We ran r2SCAN+U, an upper bound on LiNbO3-type ZnTiO3 in R3c and found that its polar well depth is 28.5 meV atom⁻¹ and its polarization switching barrier is 28.5 meV atom⁻¹. We ran r2SCAN+U, an upper bound on FeO6Pb2Ta in R3 and found that its polar well depth is 4.7 meV atom⁻¹ and its polarization switching barrier is 4.7 meV atom⁻¹. We ran r2SCAN+D4, an upper bound on I7Nb3S in C2/m and found that its polar well depth is 0.0 meV atom⁻¹ and its polarization switching barrier is 0.0 meV atom⁻¹.